compound, symmetry, case, theory, remark, result
NaHTeOF6, "P1, triclinic", -, r2SCAN+rVV10, -, bulk modulus K 18 GPa
Os2FeSb, "Fm-3m, cubic", (100) facet, r²SCAN, -, γ_surf 1.42 J/m^2
In5Te6, C2/m, (131) surface, r2SCAN+rVV10, -, electron work function 4.69 eV
Rh3AgSn2, "C2/m, monoclinic", -, r²SCAN, -, mean atomic volume 16.2 Å³/atom
yttrium monoxide, "P-3m1, trigonal", -, r²SCAN, -, bulk modulus K 81 GPa
Ag2BiCuAl4O12, "Pmmm, orthorhombic", -, r²SCAN, -, G 136 GPa; Young modulus 337 GPa
Ho6MgBi2, "P-62m, hexagonal", -, r²SCAN, -, mean atomic volume 29.1 Å³/atom
GdHf3Ti7TaO24, Pm, -, r²SCAN, the magnetic order is undecided, site magnetic moment (max.) 6.82 Bohr magnetons; saturation magnetic polarisation Js 0.19 T
Mg8Hg3TcTe12, P1, -, r2SCAN+rVV10, -, heat of formation -0.64 eV per atom
Rh5AgIn6, "Pmmm, orthorhombic", -, r2SCAN+rVV10, -, mass per unit volume 10.84 g/cm³; E_compound − E_competing phases 51 meV/atom; atomisation energy per atom 4.41 eV per atom; density of states at the Fermi level 0.31 per eV per atom
Nd2As3Se, "P21/m, monoclinic", -, r2SCAN+rVV10, -, mass per unit volume 6.96 g/cm³; E_compound − E_competing phases 60 meV/atom; density of states at the Fermi level 0.23 per eV per atom
Zr3In, Pm-3m, -, r²SCAN, -, G 55 GPa; Young modulus 140 GPa